Simulation summary

Formula; System; Theory; Remark; Result
monolayer α-In2Se3 (tetrahedral side up) atop monolayer α-In2Se3 (tetrahedral side down) in the AbBcA BaCcB arrangement; under a vertical pressure of 8 GPa, sites lettered from the bottom, anions in capitals; r2SCAN+rVV10; "not checked against measurements; a layer's own planes slip at some shifts, so it may keep its form only by symmetry; the stacking is a saddle in r2SCAN+rVV10 once the layers' own planes may shear"; "interlayer separation measured between the facing planes of atoms 2.391 angstrom; electrostatic potential of the top vacuum region relative to the bottom one 63.9 mV; interlayer shear mode (SM) frequency for rigid layers 27.3 cm-1; ω_LBM (rigid layers) 46.9 cm-1; difference in mean electrostatic potential at the atomic sites (upper layer minus lower) 62.1 mV; sheet density of electrons donated by the lower layer to the upper layer -3.04 ×10¹² cm⁻²"
R-type BN homobilayer with Ab Bc stacking; at -4% biaxial strain, sites lettered from the bottom, anions in capitals; LDA; not checked against measurements; "interlayer separation measured between the facing planes of atoms 3.223 angstrom; electrostatic potential of the top vacuum region relative to the bottom one 122.1 mV; interlayer shear mode (SM) frequency for rigid layers 35.0 cm-1; ω_LBM (rigid layers) 81.4 cm-1; difference in mean electrostatic potential at the atomic sites (upper layer minus lower) 119.0 mV"
a parallel bilayer of InSe in AbbA BccB stacking; sites lettered from the bottom, anions in capitals; LDA; not checked against measurements; "interlayer separation measured between the facing planes of atoms 2.875 angstrom; electrostatic potential of the top vacuum region relative to the bottom one -14.1 mV; interlayer shear mode (SM) frequency for rigid layers 14.2 cm-1; ω_LBM (rigid layers) 24.5 cm-1; difference in mean electrostatic potential at the atomic sites (upper layer minus lower) -15.8 mV"
AbC/AcB structure of antiparallel (AP) bilayer PtS2; under a vertical pressure of 8 GPa, sites lettered from the bottom, anions in capitals; optB86b-vdW; "not checked against measurements; sensitive to the choice of valence shells"; interlayer separation measured between the facing planes of atoms 2.281 angstrom